Formula & Symmetry & System & Method & Remark & Result \\
\hline
Ge₆Mo₂W (001) surface & Fmmm & film 14.0 angstroms in thickness & MACE-MPA-0 (machine-learned potential) & - & surface formation energy 1.31 J m⁻² \\
ZrS & P4/nmm & P substituting for S, 1 in 16 & r2SCAN & - & cell length a 3.609 Å; c-axis length 5.544 Å; average nearest-neighbor distance at the 6-coordinate dopant site 2.628 Å; relative change in mean atomic volume 0.351 % \\
Ag₂CoCu₃ (10-10) surface & P-3m1 & film 6.9 angstroms in thickness & r2SCAN & - & net magnetic moment μ 0.32 μ_B/atom \\
AsLaS & Pnma & neutral La monovacancy, 48-atom supercell, referenced to the pure elements & AM05 & doubtful: it includes the strain energy of another functional's geometry & defect formation energy 7.51 eV \\